When a free-standing (110) film of 8 cation layers cut from polar orthorhombic (Pca21) HfO2 (polar axis c, with 3 × (O replaced by NH) on each face per 36 Å² cell) is calculated with HSE06 on r²SCAN+rVV10 geometries (remark: not checked against measurements), the E_surf (mean of both faces, relative to the crystal and free NH3 and H2O at 0 K) is 2.94 J m-2, the formation energy relative to bulk monoclinic P21/c and gas-phase NH3 and H2O at 0 K is 907.9 meV per cation, the parent-crystal ΔE vs. bulk monoclinic (P21/c) is 72.4 meV per cation and the energy of reaction of the bare film with NH3 to release H2O, per O replaced by NH (exothermic if negative) is 0.964 eV. When a substrate-free ZrO2 film 8 cation layers thick, cut parallel to the (100) plane of the tetragonal P42/nmc crystal (nitrogen incorporated at both surfaces, 1 × (2 N replacing 3 O) per side in each 37 Å² surface cell, axes of the 3.6 × 3.6 × 5.2 Å cell) is calculated with LDA on r²SCAN+rVV10 geometries (remark: not checked against measurements; it may have no barrier to the lower form; only metastable), the E_surf (mean of both faces, relative to the crystal and free NH3 and H2O at 0 K) is 3.56 J m-2, the formation energy relative to bulk monoclinic P21/c and gas-phase NH3 and H2O at 0 K is 1093.7 meV per cation and the abs(E_vac(top face) − E_vac(bottom face)) is 0.00 eV.